| crystal | symmetry | case | theory | remark | FWHM at 0 K of the luminescence from hole capture by a centre of charge +1 [eV] |
|---|---|---|---|---|---|
| monoclinic HfO2 | P21/c | interstitial H next to interstitial N, net spin 0 μB at charge +2 and 1 μB at charge +1, in a metastable form at charge +1 | HISS | one charge is never the lowest (negative U); the host also self-traps holes; such values missed their lab check | 0.56 |